Calculated properties

formula, space group, system, theory, result
orthorhombic Cu3TaTe2S2, "Cmm2, No. 35", at 600 K, r²SCAN, lattice contribution to the thermal conductivity 2.1 W/m-K; lattice thermal conductivity without isotope scattering 2.2 W/m-K; κ_lat (grain size 100 nm) 1.5 W/m-K; phonon thermal diffusivity Dph 1.2 mm²/s; CV/V 1.73 MJ/(m³ K); anharmonic phonon linewidth as a percentage of phonon frequency (weighted by heat capacity) 5.8
trigonal Ba2MgH6, "P-3m1, No. 164", n-type conduction, HSE06 with spin–orbit coupling, peak thermoelectric power factor per relaxation time at 300 K 21 ×10¹⁰ W/(m K² s); peak thermoelectric power factor per relaxation time at 600 K 62 ×10¹⁰ W/(m K² s); peak thermoelectric power factor per relaxation time at 900 K 100 ×10¹⁰ W/(m K² s)